We ran AFQMC on Se3S (P1) and found that its cohesive energy is 2.647 eV atom⁻¹.

When AlB2P2Sb (No. 156) is calculated with AFQMC, the cohesive energy is 4.344 eV atom⁻¹.

When SiS2 (Ibam) is measured, the cohesive energy is 4.21 eV per atom (heats of formation). When SiS2 (No. 137) is calculated with AFQMC, the cohesive energy is 4.308 eV atom⁻¹.

When AlGaSeS (No. 156) is calculated with AFQMC, the cohesive energy is 3.919 eV atom⁻¹.